DFT results

According to PBE0-D3(BJ)//ωB97X-D3(BJ), the gas-phase dissociative ionization e⁻ + GeCl2(OH2) → GeCl(OH2)⁺ + Cl + 2 e⁻ (remark: not checked against measurements) has a thermochemical threshold energy at 0 K of 10.63 eV. At the r2SCAN level, a nitrogen–aluminum divacancy in AlN (charge-state-specific ground-state geometry) (remark: not checked against measurements) shows a relaxation volume (charge -2, Fermi level at the valence band top) of 1.4 Å³, a relaxation volume (charge -2, Fermi level at the conduction band bottom) of -12.1 Å³, a slope of the formation energy with tensile biaxial strain in the (001) plane (charge -2, Fermi level at the valence band top) of -284 meV/%, a slope of the formation energy with tensile strain under uniaxial stress along [100] (charge -2, Fermi level at the valence band top, minimum over orientations) of -111 meV/% and a slope of the formation energy with tensile strain under uniaxial stress along [100] (charge -2, Fermi level at the valence band top, maximum over orientations) of -82 meV/%. At the r²SCAN+rVV10 level, an unsupported 8-cation-layer slab model of the (110) surface of cubic fluorite CeO2 (Fm-3m) (pristine surfaces, 2D lattice optimized, areas of the initial as-cut cell) (remark: this method missed its lab check) shows a change from the bulk in the spacing between cation layers 1 and 2 (counted from the surface, mean of both faces) of -12.0 %, a change from the bulk in the spacing between cation layers 2 and 3 (counted from the surface, mean of both faces) of 7.8 %, a change from the bulk in the spacing between cation layers 3 and 4 (counted from the surface, mean of both faces) of -1.8 % and a change from the bulk in the spacing between cation layers 4 and 5 (counted from the surface, mean of both faces) of 3.4 %. At the r2SCAN level, a carbon interstitial in OsAl [#221] (most stable position, C coordination: 2 Al + 4 Os) shows a Bader charge of C of -1.54 e and a Bader volume of C of 9.3 Å³. According to one-shot HSE06 on r²SCAN+rVV10 orbitals and geometries, a substrate-free brookite-type TiO2 film ((100) orientation, 10 cation layers) (clean slab, indexed to a 9.2 × 5.4 × 5.1 Å bulk cell) (remark: not checked against measurements; one-shot gaps come out too wide in this compound; the k-mesh can miss a band edge) has an electron affinity (from the bulk band edge, mean of both faces) of 4.44 eV. At the B2GP-PLYP-D3(BJ)//ωB97X-D3(BJ) level, gaseous TiF4(NH3) (name: amminetetrafluorotitanium) (remark: not checked against measurements) shows a vertical ionization energy of 12.79 eV, an adiabatic ionization energy (the cation is in loosely held pieces) of 10.28 eV, a vertical electron affinity of 0.12 eV, an adiabatic electron affinity of 1.09 eV and an anion vertical detachment energy of 1.97 eV. At the HSE06 level, N on As's site next to a vacancy of Ga in zinc-blende GaAs [F-43m] (charge -2, spin 1/2, about C1 symmetry, nucleus: As with 3 Ga at 2.43 to 2.47 Å, 3.52 Å from the atom with the most spin) (remark: the isotropic part lacks core polarization; in a test radical the isotropic part was over 25% off the all-electron value) shows an isotropic ⁷⁵As hyperfine coupling a of 389 MHz and an axial ⁷⁵As hyperfine coupling b (A∥ = a + 2b) of 77.1 MHz. At the LAK on r²SCAN geometries level, an H atom (of a hydroxyl; nearest O at 0.994 and 1.68 Å; its O has In at 2.18 Å (which has 6 O), In at 2.23 Å (6 O), In at 2.30 Å (5 O)) at interstitial H (charge -1; as a hydroxyl; nearest metals In at 2.7 Å, In at 2.7 Å, In at 2.7 Å, In at 2.8 Å and In at 2.9 Å) in amorphous ternary oxide containing indium and gallium in a mole ratio of 3 to 1 (remark: such values missed their lab check, which had only other elements; a learned potential made the glass; it may ionize in a larger cell; metals trap two of the electrons, and in HSE06 such forms are almost never as stable as charge +1) shows a quadrupole coupling C_Q of ²H of 0.202 MHz and a field-gradient asymmetry η of 0.04. According to rev-vdW-DF2 with spin-orbit coupling, a two-quintuple-layer α-In2Se3 slab with stacking sequence AcBbA-BcCaB and both tetrahedral sides adjoining the van der Waals gap (biaxial strain ε = -4%, site order: bottom to top, uppercase = anion) (remark: not checked against measurements; a layer's own planes slip at some shifts, so it may keep its form only by symmetry) has a valence band maximum relative to the vacuum above (at Γ) of -6.055 eV, a share of the valence band maximum on layer 1 from the bottom of 0.00 %, a share of the valence band maximum on layer 2 from the bottom of 100 %, a conduction band minimum relative to the vacuum above (at Γ) of -5.737 eV, a share of the conduction band minimum on layer 1 from the bottom of 50 % and a share of the conduction band minimum on layer 2 from the bottom of 50 %. According to DD-RSH-CAM, a tin-for-yttrium substitution in YAG (Y3Al5O12) [#230] (remark: this method missed its lab check) has a highest stable charge of 1 e and a lowest stable charge of -1 e. According to rev-vdW-DF2, a 5-layer WS2 slab with the stacking sequence AbA BcB AbA CaC AcA (stacking order: bottom → top, anions: uppercase) (remark: not checked against measurements) has a mean electrostatic potential at layer 2's atoms minus layer 1's (from the bottom) of -51.5 mV, a mean electrostatic potential at layer 3's atoms minus layer 2's (from the bottom) of 60.4 mV, a mean electrostatic potential at layer 4's atoms minus layer 3's (from the bottom) of 60.5 mV and a mean electrostatic potential at layer 5's atoms minus layer 4's (from the bottom) of -8.3 mV. According to r²SCAN+rVV10, Si(OEt)4 adsorbed on Si(111), with one H on each top Si atom (adsorbed without dissociation, 0.87/nm²) (remark: not checked against measurements) has an adsorption energy (negative if bound) of -0.55 eV. At the r²SCAN+rVV10//rev-vdW-DF2 level, Al(dmap)(CH3)2 adsorbed on Al-terminated θ-CuAl2(001) precovered with 10.9 O per nm² (1.83 nm² cell, dmap: 1-dimethylamino-2-propoxide) (remark: the same calculation in rev-vdW-DF2 missed its lab check on clean surfaces; the surface itself rearranges; the layer rearranges into a lower form than its reference) shows an adsorption energy (negative if bound) of -3.13 eV and a change in adsorption energy from the clean surface (positive if weaker) of -1.34 eV. According to HSE06 on r²SCAN geometries, an extra Zn atom in amorphous SiO2 (mean over cells' lowest sites) (remark: not checked against measurements; a learned potential made the glass) has a transition level above valence band (+2/0) of 3.22 eV. At the HSE06 + Boltzmann transport with a constant relaxation time level, ordered Mg0.75Hg0.25 [#194] (r2SCAN-optimized geometry) (remark: the same calculation in r2SCAN missed its lab check on Hall coefficients for a constant mean free path; a component's sign depends on the scattering that is assumed) shows an ordinary weak-field Hall coefficient at 295 K (negative if electron-like) (field along a) of -4.83 ×10⁻¹⁰ m³/C, an ordinary weak-field Hall coefficient at 295 K (negative if electron-like) (field along c) of 2.02 ×10⁻¹⁰ m³/C and an ordinary weak-field Hall coefficient at 295 K (negative if electron-like) (averaged over directions) of -2.55 ×10⁻¹⁰ m³/C. At the HSE06 on r²SCAN geometries level, an H atom (neighbours Ga at 1.65 Å (which has 4 O), Ga at 1.93 Å (4 O); nearest O at 2.42 and 2.64 Å) at an O vacancy holding one H (charge +1; as H on metal; the missing O was bonded to 3 Ga; nearest metals Ga at 1.8 Å, Ga at 2.0 Å, Ga at 2.9 Å, Ga at 3.0 Å and Ga at 3.4 Å) in amorphous-phase Ga2O3 (remark: such values missed their lab check, which had only other elements; a learned potential made the glass) shows a quadrupole coupling C_Q of ²H of 0.051 MHz and a field-gradient asymmetry η of 0.58. At the r²SCAN + Boltzmann transport level, ScGe2 [#63] (remark: this method missed its lab check) shows an electron mean free path at 295 K, as ρλ over the phonon-limited resistivity (along a) of 6.72 nm, an electron mean free path at 295 K, as ρλ over the phonon-limited resistivity (along b) of 6.11 nm, an electron mean free path at 295 K, as ρλ over the phonon-limited resistivity (along c) of 7.16 nm, a current-weighted electron mean free path at 295 K (along a) of 7.18 nm, a current-weighted electron mean free path at 295 K (along b) of 6.67 nm and a current-weighted electron mean free path at 295 K (along c) of 7.50 nm. At the PBE0-D3(BJ) level, the gas-phase reaction ZrCp2Br2 → ZrCp2Br + Br (remark: not checked against measurements) shows a bond dissociation enthalpy at 298 K of 355.6 kJ/mol and a reaction entropy at 298 K and 1 bar of 145 J/(mol K). According to r²SCAN+rVV10, a free-standing (001) film of 6 cation layers cut from polar orthorhombic (Pca21) ZrO2 (polar axis c, at +3% biaxial strain, with 1 × (OH⁻ added on the positive face and H⁺ added on the negative face) per 28 Å² cell) (remark: not checked against measurements) has a mean bond length of OH bound to 2 cations (at the polarization's positive face) of 2.30 Å and a mean Bader charge of OH bound to 2 cations (at the polarization's positive face) of -0.72 e. According to harmonic transition-state theory on r²SCAN+rVV10//rev-vdW-DF2, splitting of RuH(PF3)2* into co-products RuH(PF3)* and PF3* on the (0001) face of ruthenium (remark: the same calculation in rev-vdW-DF2 missed its lab check on barriers; a bond is so stretched that an adsorbate may be little more than its pieces; a ligand is bound by another atom than usual) has a log10 of the forward rate constant in s⁻¹ (200 °C) of 12.6, a log10 of the forward rate constant in s⁻¹ (300 °C) of 12.6, a log10 of the forward rate constant in s⁻¹ (400 °C) of 12.7 and a log10 of the backward rate constant in s⁻¹ (300 °C, per site at unit coverages) of 8.2. According to r²SCAN+rVV10, the reaction [C6H6N]* + MoO2Cl2 → Cl* + [C6H6N]MoO2Cl at a full inhibitor layer of aniline (bound by aniline + OH* → C6H6N* + H2O; 3.9 per nm²), less one molecule per cell, on amorphous Ta2O5 with 4.7 OH/nm² (1.27 nm² supercell) (remark: not checked against measurements; in the adsorbed product the ligand only bridges to the surface; one patch of a glass that a learned potential made; the slab has a lower form) has a reaction energy (from the separated reactants to the adsorbed products) of -0.54 eV. At the B2GP-PLYP-D3(BJ)//ωB97X-D3(BJ) level, gaseous SiMe3(vinyl) (name: vinyltrimethylsilane) (remark: not checked against measurements) shows a vertical ionization energy of 9.78 eV and an adiabatic ionization energy of 9.15 eV. At the scalar-relativistic LDA level, an isolated pair of neutral Sc and Pb atoms (lowest electronic state found, spin-unrestricted) (remark: unlike r2SCAN's) shows a net number of unpaired spins (0.45 Å apart) of 1. According to r²SCAN + Boltzmann transport with a constant mean free path, YNb6Sn6 [#191] (r2SCAN-optimized geometry) (remark: this method missed its lab check; the bands' parts of the mean Hall coefficient nearly cancel, so unequal scattering could change even its sign) has an ordinary weak-field Hall coefficient at 295 K (negative if electron-like) (field along a) of -6.60 ×10⁻¹⁰ m³/C, an ordinary weak-field Hall coefficient at 295 K (negative if electron-like) (field along c) of 18.6 ×10⁻¹⁰ m³/C and an ordinary weak-field Hall coefficient at 295 K (negative if electron-like) (averaged over directions) of 1.81 ×10⁻¹⁰ m³/C. According to r2SCAN, interstitial H in amorphous Ga-Zn oxide (Ga:Zn = 5:1) (charge -1, as a hydroxyl whose O is bonded to Ga at 1.99 Å, Zn at 2.07 Å, Zn at 2.16 Å, with the next O 2.38 Å from H) (remark: a learned potential made the glass; this method's wavenumbers just missed their lab check) has a harmonic O-H stretch wavenumber of 3617 cm-1, a O-H bond length of 0.973 Å and a Bader charge of H of 0.60 e. At the PBEsol on HSE06 geometries level, an oxygen–germanium divacancy in rutile GeO2 [#136] (charge -1, spin 1/2, about Cs symmetry, nucleus: Ge with 6 O at 1.75 to 1.99 Å, 4.3 Å from the atom with the most spin) shows a quadrupole coupling eQVzz/h of ⁷³Ge of 24.0 MHz and a net spin on the atom (in its Voronoi cell) of -0.001 electrons. According to r²SCAN-D4//ωB97X-D3(BJ), the gas-phase DI channel e⁻ + GeBr4 → 2e⁻ + GeBr3⁺ + Br (remark: not checked against measurements) has a thermochemical threshold energy at 0 K of 11.19 eV. At the r²SCAN+rVV10//rev-vdW-DF2 level, the surface reaction TiBr4* + AlH3* → AlH3Br* + TiBr3* on the Al-terminated γ-TiAl(110) surface (remark: the same calculation in rev-vdW-DF2 missed its lab check; a lower path, on which other bonds change too, may exist; the slab's lower magnetic state isn't used) shows an activation barrier from the separately adsorbed reactants of 1.14 eV. According to r2SCAN, an O atom (bonded to 3 In and 1 Zn; 3.36 Å from the defect) at an O vacancy (charge +2; the missing O was bonded to 3 In and 1 Zn; nearest metals Zn at 1.9 Å, In at 2.1 Å, In at 2.4 Å, In at 2.9 Å and In at 3.3 Å) in amorphous ternary oxide containing indium and zinc in a mole ratio of 2 to 1 (remark: not checked against measurements; a learned potential made the glass; includes a lasting rearrangement of the glass; without the cell's charged background, about 0.2 eV higher per unit of positive charge; with the core hole its sign may differ) has an initial-state O 1s binding-energy shift (relative to its element's mean in the defect-free film) of -0.14 eV and an initial-state O 1s binding-energy shift (relative to the same atom without the defect) of 0.10 eV. According to DD-RSH-CAM, a fluorine-for-sulfur substitution in 3R-MoS2 (3a site, CN = 3 (Mo), d_avg = 2.40 Å) (remark: this method missed its lab check) has a transition level above valence band (+1/0) of 0.48 eV, a transition level below conduction band (+1/0) of 0.90 eV, a transition level above valence band (0/-1) of 1.23 eV and a transition level below conduction band (0/-1) of 0.15 eV. At the optB88-vdW//rev-vdW-DF2 level, CH2CHCH2* on Si-terminated PtSi(011) (axis setting b < a < c) (surface cell area 1.58 nm²) (remark: not checked against measurements; the surface itself rearranges; a forced packing, past saturation) shows a mean formation energy per adsorbate (8.2 per nm², against CH4(g) and H2(g)) of 3.04 eV and a mean formation energy per adsorbate (8.9 per nm², against CH4(g) and H2(g)) of 3.31 eV. According to r2SCAN, Al2O3 [R-3c] (corundum-type structure, in compression along [10-10], other stresses relaxed) (remark: past the first instability in r2SCAN) has a true compressive stress (at 20% compressive strain) of 137.8 GPa, a true compressive stress (at 22% compressive strain) of 159.9 GPa, a true compressive stress (at 24% compressive strain) of 184.4 GPa, a true compressive stress (at 25% compressive strain) of 196.8 GPa and a true compressive stress (at 25.5% compressive strain) of 198.9 GPa.